DFT results

Crystal  Symmetry  System  Functional  Formation energy of a close antisite pair [eV]
SrBiO3  P21/c  Bi and Sr on each other's sites, charge: 0  r2SCAN meta-GGA  0.57
monoclinic NiCo2Se4  C2/m  Co and Ni on each other's sites, charge: 0  r2SCAN meta-GGA  0.13